Computed values

formula	space group	method	result
thallium lanthanum scandium selenide (Tl$_{3}$La$_{2}$ScSe$_{6}$)	C2/m	r2SCAN+rVV10	electrons per atom (filled shells, Tl 6s) 1.9; band centre from the valence band top (filled shells, Tl 6s) -4.80 eV; electrons per atom (filled shells, Tl 6p) 0.9; electrons per atom (filled shells, La 5d) 1.8; electrons per atom (filled shells, La 4f) 0.2; band centre from the valence band top (filled shells, La 4f) -1.71 eV
intermetallic Y$_{3}$Ni$_{4}$Ga$_{4}$	I$\bar{4}$3m	r²SCAN	electrons per atom (filled shells, Ga 4p) 2.5; band centre from the Fermi level (filled shells, Ga 4p) -2.65 eV
intermetallic Ba$_{3}$Ir$_{2}$Ga	P2$_{1}$/c	r²SCAN	electrons per atom (filled shells, Ga 4p) 2.6; band centre from the Fermi level (filled shells, Ga 4p) -2.10 eV
C$_{7}$H$_{13}$ClN$_{2}$O	P$\bar{1}$	r2SCAN+rVV10	electrons per atom (filled shells, N 2p) 3.1; band centre from the valence band top (filled shells, N 2p) -5.47 eV; electrons per atom (filled shells, Cl 3p) 5.7; band centre from the valence band top (filled shells, Cl 3p) -1.39 eV
lanthanum palladium fluoride (LaPd$_{2}$F$_{11}$)	I4/mcm	r²SCAN	electrons per atom (filled shells, F 2p) 5.5; band centre from the valence band top (filled shells, F 2p) -2.83 eV
Ca2Pt2Al	C2/c	r²SCAN	electrons per atom (filled shells, Pt 5d) 9.3; band centre from the Fermi level (filled shells, Pt 5d) -3.46 eV; electrons per atom (filled shells, Al 3p) 2.6; band centre from the Fermi level (filled shells, Al 3p) -2.90 eV
Cs3NaNp2S6	C2/m	r2SCAN+rVV10	electrons per atom (filled shells, Cs 5p) 5.9; band centre from the valence band top (filled shells, Cs 5p) -8.43 eV; electrons per atom (filled shells, Np 6d) 2.3; electrons per atom (filled shells, Np 5f) 3.9; band centre from the valence band top (filled shells, Np 5f) -0.69 eV; electrons per atom (filled shells, S 3p) 4.8
intermetallic CeAuAl$_{3}$	I4mm	r²SCAN	electrons per atom (filled shells, Al 3p) 2.2; band centre from the Fermi level (filled shells, Al 3p) -3.17 eV